Calculated properties

| formula | space group | theory | remark | total magnetic moment per atom [Bohr magnetons per atom] |
|---|---|---|---|---|
| Mg2SiS4 | I-4, no. 82 | DFT-PBE | - | 0.00 |
| LiTaWO6 | P-421m | DFT-r2SCAN | - | 0.00 |
| RbFeOF2 | Cm, no. 8 | r2SCAN+U | - | 0.00 |
| CrBe2 | Fd-3m | DFT-r2SCAN | - | 0.00 |
| NbRhBe | P-62m, no. 189 | DFT-r2SCAN | - | 0.00 |
| CaVO3 | P4mm | r2SCAN+U | - | 0.00 |
| KSrI3 | Pnma, no. 62 | r2SCAN+rVV10 | - | 0.00 |
| copper trifluoride | P6/mmm, no. 191 | DFT-r2SCAN | - | 0.00 |
| Li2VBr2Cl2 | Cmmm, no. 65 | DFT-r2SCAN | - | 0.00 |
| CrVO3(OH) | P2_1, no. 4 | r2SCAN+U+rVV10 | - | 0.57 |
| MnPd2Sn3 | P-4m2, no. 115 | DFT-r2SCAN | - | 0.73 |
| Ti2ReO6 | P4_2/mnm, no. 136 | DFT-r2SCAN | the magnetic order is undecided | 0.00 |
| LaCrTeO6 | P-31c, no. 163 | r2SCAN+U | - | 0.00 |
| Ba2Rh3In | P6_3/mmc, no. 194 | DFT-r2SCAN | - | 0.00 |
| MnNiP | P-62m, no. 189 | DFT-PBE | - | 0.00 |
| Rb3Nd2Ag3O6 | R-3 | DFT-r2SCAN | 4f moments left out | 0.00 |
| CePd6Bi | P4/mmm, no. 123 | DFT-r2SCAN | - | 0.00 |
| LiRh2AsO6 | C2/m | DFT-r2SCAN | - | 0.00 |
| AgZnAs | F-43m, no. 216 | DFT-HSE06 | - | 0.00 |
| RbNa2ScF6 | P6_3, no. 173 | DFT-r2SCAN | - | 0.00 |
| CrTiF7 | Imma, no. 74 | r2SCAN+U | - | 0.00 |
| PrMnCo4 | F-43m, no. 216 | DFT-r2SCAN | 4f moments left out | 1.69 |
| Pd7Pb | P4/mmm, no. 123 | DFT-PBE | - | 0.00 |
| LiTlAlF5 | Pc, no. 7 | DFT-r2SCAN | - | 0.00 |
| Li3Nd2LuSe2S4 | P-3m1 | DFT-r2SCAN | 4f moments left out | 0.00 |
| Ga5P6H3 | P1 | DFT-r2SCAN | - | 0.00 |
| SrBi2O6 | P-31m | DFT-PBE | - | 0.00 |
| Na4MoFe2As4 | P-42m, no. 111 | r2SCAN+rVV10 | - | 0.00 |
| La4C | P3m1, no. 156 | DFT-r2SCAN | - | 0.00 |
| ArNiF4 | P2_1/c, no. 14 | r2SCAN+rVV10 | - | 0.16 |
| mercury monoxide | P4_2/ncm, no. 138 | rev-vdW-DF2 | - | 0.00 |
| LaIrPH | P4/nmm | DFT-r2SCAN | - | 0.00 |